Formula	Space group	System	Functional	Remark	Result
As1 Ga1	F-43m, #216	ordered Mn-for-Ga substitution (1 per 8 Ga sites), F-43m Ga7MnAs8 cell, zero net charge, [111] tensile loading, transverse and shear stresses relaxed	PBEsol	-	true stress at 15% elongation 12.3 GPa; true stress at 17.5% elongation 12.7 GPa; true stress at 20% elongation 12.5 GPa; true stress at 22.5% elongation 6.76 GPa
Cu	Fm-3m, #225	ordered Pt-for-Cu substitution (1 per 16 Cu sites), Cu15Pt (neutral, Im-3m), loaded in tension along [110] with the transverse and shear stresses relaxed	RPBE	-	true stress at 1% elongation 1.18 GPa; true stress at 2.5% elongation 2.62 GPa; true stress at 5% elongation 4.06 GPa; true stress at 6.2% elongation 4.44 GPa; true stress at 7.5% elongation 4.55 GPa; true stress at 8.8% elongation 4.51 GPa
cubic C1 Nb1	Fm-3m, #225	tensile loading in the [110] direction, uniaxial stress state	PBEsol	-	true stress at 1% elongation 4.81 GPa; true stress at 2.5% elongation 11.7 GPa; true stress at 5% elongation 21.5 GPa; true stress at 7.5% elongation 30.1 GPa
hexagonal Al1 N1 Ti2	P63/mmc, #194	Mn+1AXn (MAX) phase, pulled along [2-1-10], remaining stress components fully relaxed	PBEsol	-	true stress at 1% elongation 2.87 GPa; true stress at 2.5% elongation 6.80 GPa; true stress at 5% elongation 12.2 GPa; true stress at 7.5% elongation 16.7 GPa; true stress at 10% elongation 20.7 GPa; true stress at 12.5% elongation 24.2 GPa
Co	Fm-3m	in tension along [111], other stresses relaxed	PBEsol	-	true stress at 1% elongation 4.01 GPa; true stress at 2.5% elongation 9.46 GPa; true stress at 5% elongation 17.3 GPa; true stress at 7.5% elongation 24.0 GPa; true stress at 10% elongation 29.4 GPa
N1 Ti1	Fm-3m, #225	ordered Mo-for-Ti substitution (1 per 8 Ti sites), neutral Ti7MoN8 cell of symmetry Fm-3m, in tension along [100], other stresses relaxed	PBEsol	-	true stress at 1% elongation 5.90 GPa; true stress at 2.5% elongation 13.4 GPa; true stress at 5% elongation 23.2 GPa; true stress at 7.5% elongation 29.8 GPa; true stress at 10% elongation 33.6 GPa; true stress at 12.5% elongation 35.3 GPa
W	Im-3m	ordered alloy with Ga on 1 of 16 W sites, neutral W15Ga cell of symmetry Pm-3m, in tension along [100], other stresses relaxed	r2SCAN	-	true stress at 15% elongation 25.8 GPa; true stress at 17.5% elongation 24.8 GPa
tetragonal N1 Ti2	P42/mnm, #136	anti-rutile-type structure, in tension along [001], other stresses relaxed	r2SCAN	-	true stress at 15% elongation 35.9 GPa; true stress at 17.5% elongation 38.2 GPa; true stress at 20% elongation 40.0 GPa; true stress at 22.5% elongation 41.0 GPa; true stress at 25% elongation 41.7 GPa; true stress at 27.5% elongation 41.9 GPa
cubic Ni	Fm-3m, #225	tensile loading in the [111] direction, uniaxial stress state	RPBE	past the first instability in PBEsol	true stress at 15% elongation 27.3 GPa; true stress at 17.5% elongation 29.0 GPa; true stress at 20% elongation 30.1 GPa; true stress at 22.5% elongation 30.7 GPa; true stress at 25% elongation 30.8 GPa; true stress at 27.5% elongation 30.6 GPa
PtAl2	Fm-3m	fluorite-type structure, under a constant hydrostatic tension of 2 GPa, in tension along [100], other stresses relaxed, stress and strain counted from the hydrostatic state	RPBE	-	true stress at 1% elongation 0.79 GPa; true stress at 2.5% elongation 1.89 GPa; true stress at 5% elongation 3.61 GPa; true stress at 7.5% elongation 5.24 GPa
hexagonal S2 W1	P63/mmc, #194	polytype 2H, tensile axis [10-10], other σ_ij = 0	optB88-vdW	-	true stress at 15% elongation 21.5 GPa; true stress at 17.5% elongation 23.3 GPa; true stress at 20% elongation 24.7 GPa; true stress at 22.5% elongation 25.8 GPa; true stress at 25% elongation 26.5 GPa; true stress at 27.5% elongation 26.5 GPa
cubic Ni1 Si2	Fm-3m, #225	CaF2-type, under uniaxial tensile stress along [110]	PBEsol	-	true stress at 1% elongation 1.37 GPa; true stress at 2.5% elongation 3.27 GPa; true stress at 5% elongation 6.04 GPa; true stress at 7.5% elongation 8.95 GPa; true stress at 10% elongation 12.3 GPa; true stress at 12.5% elongation 15.4 GPa
cubic Al1 Mo3	Pm-3n, #223	structure type Cr3Si, tensile axis ∥ [100], other σ_ij = 0	PBEsol	past the first instability in r2SCAN	true stress at 20% elongation 40.1 GPa; true stress at 22.5% elongation 40.9 GPa; true stress at 25% elongation 41.4 GPa; true stress at 27.5% elongation 41.6 GPa; true stress at 30% elongation 41.5 GPa; true stress at 32.5% elongation 41.0 GPa
Ru	P63/mmc	ordered alloy with Pb on 1 of 16 Ru sites, neutral Ru15Pb cell of symmetry P-6m2, in tension along [0001], other stresses relaxed	r2SCAN	run without spin, though a magnetic state lies lower at the highest stress	true stress at 1% elongation 4.42 GPa; true stress at 2.5% elongation 10.6 GPa; true stress at 5% elongation 19.2 GPa; true stress at 7.5% elongation 25.6 GPa; true stress at 8.8% elongation 27.4 GPa; true stress at 10% elongation 28.0 GPa
hexagonal B2 Hf1	P6/mmm, #191	structure type AlB2, tensile axis ∥ [0001], other σ_ij = 0	PBEsol	-	true stress at 30% elongation 60.0 GPa; true stress at 32.5% elongation 60.4 GPa; true stress at 35% elongation 60.1 GPa; true stress at 37.5% elongation 59.4 GPa; true stress at 40% elongation 58.4 GPa
tetragonal Al3 Nb1	I4/mmm, #139	D0₂₂, uniaxial deformation normal to (001) with the transverse lattice clamped	r2SCAN	-	true stress at 1.2% elongation 3.41 GPa; true stress at 3% elongation 8.12 GPa; true stress at 6% elongation 14.9 GPa; true stress at 9% elongation 20.5 GPa; true stress at 12% elongation 24.9 GPa; true stress at 15% elongation 28.2 GPa
cubic C1 Hf1	Fm-3m, #225	tensile loading in the [100] direction, uniaxial stress state	RPBE	-	true stress at 1% elongation 4.24 GPa; true stress at 2.5% elongation 9.71 GPa; true stress at 5% elongation 16.9 GPa; true stress at 7.5% elongation 22.0 GPa
cubic N1 Sc1	Fm-3m, #225	tensile loading in the [111] direction, uniaxial stress state	RPBE	past the first instability in r2SCAN	true stress at 40% elongation 77.3 GPa; true stress at 42.5% elongation 76.5 GPa
tetragonal Al1 Ti1	P4/mmm, #123	CuAu-type (L1_0) structure, tension along [001] under constant 2 GPa triaxial (hydrostatic) tension, other stress components relaxed, stress and strain taken from the hydrostatic reference	PBEsol	past the first instability in r2SCAN	true stress at 5% elongation 5.71 GPa; true stress at 7.5% elongation 8.41 GPa; true stress at 10% elongation 11.0 GPa; true stress at 12.5% elongation 13.8 GPa; true stress at 15% elongation 16.5 GPa; true stress at 17.5% elongation 19.1 GPa